{"formula": "Ga1 N1", "case": "interstitial tungsten atom (W_i), Q = +1, S = 1/2, point group ~Cs", "xc": "PBEsol on HSE06 geometries", "N↑ − N↓ summed over all Ga atoms [electrons]": 0.17, "N↑ − N↓ summed over all N atoms [electrons]": 0.27, "N↑ − N↓ summed over all W atoms [electrons]": 0.56}
{"formula": "β-Ga2O3", "sg": "C2/m", "case": "tin–zinc defect pair (Sn_Ga–Zn_Ga), spin-1/2 complex with charge +1 and roughly Cs symmetry, on one Ga site with 4 bonds to O averaging 1.84 Å and another with 6 averaging 2.00 Å", "xc": "r2SCAN on HSE06 geometries", "N↑ − N↓ summed over all Ga atoms [electrons]": -0.02, "N↑ − N↓ summed over all O atoms [electrons]": 0.98, "N↑ − N↓ summed over all Sn atoms [electrons]": 0.00, "N↑ − N↓ summed over all Zn atoms [electrons]": 0.04}